DFT results

HfPt9Sn2 (space group P4/mmm, tetragonal) / r2SCAN meta-GGA / mean Bader basin volume (Hf): 11.2 Å³ / mean Bader basin volume (Pt): 17.4 Å³ / mean Bader basin volume (Sn): 13.7 Å³
CsKEu2Sb2 (space group P4mm) / r²SCAN+rVV10 / mean Bader basin volume (Cs): 44.7 Å³ / mean Bader basin volume (K): 28.6 Å³ / mean Bader basin volume (Eu): 25.9 Å³ / mean Bader basin volume (Sb): 66.1 Å³
Ba2CaAl2As4 (space group C2/m) / r²SCAN+rVV10 / mean Bader basin volume (Ba): 28.4 Å³ / mean Bader basin volume (Ca): 13.8 Å³ / mean Bader basin volume (Al): 7.9 Å³ / mean Bader basin volume (As): 38.5 Å³
La2Rh2H5 (space group Imma, orthorhombic) / r2SCAN meta-GGA / mean Bader basin volume (La): 20.5 Å³ / mean Bader basin volume (Rh): 20.0 Å³ / mean Bader basin volume (H): 5.2 Å³
Mg2RhPd (space group Fm-3m, cubic) / r2SCAN meta-GGA / mean Bader basin volume (Mg): 5.3 Å³ / mean Bader basin volume (Rh): 25.4 Å³ / mean Bader basin volume (Pd): 24.4 Å³
La8Rh5Pd (space group I-4) / r2SCAN meta-GGA / mean Bader basin volume (La): 23.7 Å³ / mean Bader basin volume (Rh): 29.7 Å³ / mean Bader basin volume (Pd): 29.8 Å³
O3-type NaCrS2 (space group R-3m) / r2SCAN meta-GGA / mean Bader basin volume (Na): 8.9 Å³ / mean Bader basin volume (Cr): 9.8 Å³ / mean Bader basin volume (S): 26.4 Å³
RbTlGa2F8 (space group I-4) / r2SCAN meta-GGA / mean Bader basin volume (Rb): 25.2 Å³ / mean Bader basin volume (Tl): 29.3 Å³ / mean Bader basin volume (Ga): 8.3 Å³ / mean Bader basin volume (F): 16.8 Å³
Y3Rh2Sn3 (space group Cmcm, orthorhombic) / r2SCAN meta-GGA / mean Bader basin volume (Y): 16.7 Å³ / mean Bader basin volume (Rh): 25.6 Å³ / mean Bader basin volume (Sn): 27.8 Å³
K2Cu2PaTe4 (space group C2/m, monoclinic) / r²SCAN+rVV10 / mean Bader basin volume (K): 22.2 Å³ / mean Bader basin volume (Cu): 16.0 Å³ / mean Bader basin volume (Pa): 22.7 Å³ / mean Bader basin volume (Te): 42.7 Å³
K2Mo3O10 (space group C2/c, monoclinic) / r2SCAN meta-GGA / mean Bader basin volume (K): 20.1 Å³ / mean Bader basin volume (Mo): 10.0 Å³ / mean Bader basin volume (O): 17.1 Å³
C11H8Fe2O8S3 (space group P-1) / r²SCAN+rVV10 / mean Bader basin volume (Fe): 9.3 Å³ / mean Bader basin volume (H): 6.4 Å³ / mean Bader basin volume (C): 9.5 Å³ / mean Bader basin volume (O): 18.8 Å³ / mean Bader basin volume (S): 24.2 Å³
MgSiAsP (space group I212121, orthorhombic) / r2SCAN meta-GGA / mean Bader basin volume (Mg): 7.0 Å³ / mean Bader basin volume (Si): 10.8 Å³ / mean Bader basin volume (As): 35.8 Å³ / mean Bader basin volume (P): 34.6 Å³
BaP3NO11 (space group P21/c, monoclinic) / r2SCAN meta-GGA / mean Bader basin volume (Ba): 25.5 Å³ / mean Bader basin volume (P): 3.0 Å³ / mean Bader basin volume (N): 5.9 Å³ / mean Bader basin volume (O): 17.1 Å³
BaPdAg2In (space group Imm2, orthorhombic) / r2SCAN meta-GGA / mean Bader basin volume (Ba): 27.1 Å³ / mean Bader basin volume (Pd): 24.7 Å³ / mean Bader basin volume (Ag): 23.9 Å³ / mean Bader basin volume (In): 23.6 Å³
Mg2Zr2Pd3 (space group R3m, rhombohedral) / r2SCAN meta-GGA / mean Bader basin volume (Mg): 6.5 Å³ / mean Bader basin volume (Zr): 16.1 Å³ / mean Bader basin volume (Pd): 29.2 Å³